Simulation summary

orthorhombic AlS [No. 44] by r2SCAN shifted to the HSE06 gap => refractive index extrapolated to infinite wavelength 2.29, ε_inf 5.25, real refractive index (589 nm) 2.43, birefringence in the long-wavelength limit 0.021, birefringence (λ = 589 nm) 0.038, optical absorption edge at 1 μm⁻¹ (direct transitions only) 3.07 eV
monoclinic Cs₃Sm₂TbTe₆ [No. 12] by r2SCAN+rVV10 shifted to the HSE06 gap => n(589 nm, E ⊥ ab) 2.63, real part of the refractive index for E ∥ a at 589 nm 2.87, RI at 589 nm (along b) 2.87
tetragonal YTiIr [No. 129] by r2SCAN => density of states at the Fermi level 1.31 per eV per atom
BaIr2Sn2 [P4/nmm], 193Ir Mössbauer spectrum by r2SCAN => average Mössbauer isomer shift (IS) referenced to iridium metal -0.21 mm/s
monoclinic TiMoAs₄ [No. 8] by r2SCAN => main component Vzz of the EFG tensor at Ti -2.33 ×10²¹ V/m², electric field gradient asymmetry η at the titanium nucleus 0.01, absolute value of eQV_zz/h at the titanium nucleus 13.9 MHz, highest NQR transition frequency for Ti 2.98 MHz, main component Vzz of the EFG tensor at Mo -6.42 ×10²¹ V/m², electric field gradient asymmetry η at the molybdenum nucleus 0.90
triclinic C₄H₇K₃O₁₂P₂ [No. 2] by r2SCAN+rVV10 => occupation n_3p per P atom 1.1, occupied P 3p band center relative to the valence band maximum -4.75 eV, occupation n_2p per O atom 4.9, occupied O 2p band center relative to the valence band maximum -2.62 eV
monoclinic Mg₈RuGa₂ [No. 12] by r2SCAN => first-neighbor distance r(Mg–Ru) 2.69 Å, first-neighbor distance r(Mg–Ga) 2.79 Å
cubic CaLa₃Se₄ [No. 221] by r2SCAN+rVV10 => λ at the reflectance dip 430 nm, reflectance R(λ_dip) 8 %